We ran r²SCAN on the URuB₄(010) surface (Cmmm) (d_slab = 14.0 Å) and found that its mean distance to the closest neighbouring atom is 1.982 angstrom, its slab thickness d between the centres of the outermost atoms is 12.86 angstrom and its minimum interatomic distance is 1.730 angstrom.
When NbSiSb (P4/nmm) is calculated with OFR2, the electronic density of states near the Fermi level (within about 0.2 eV) is 0.179 states/eV per atom.
We ran PET-OMat-S (machine-learned potential) on VMo₄GeSi₂ (I4/mcm) and found that its atomic volume is 14.4 A^3/atom.
We ran r²SCAN on a neutral P vacancy defect (site 2 of 4) in GaAlB₂P₄ (Pm) (64-atom simulation cell) and found that its average outward movement of the atoms coordinating the defect site is 0.191 angstrom and its largest displacement magnitude among host-lattice atoms is 0.447 angstrom.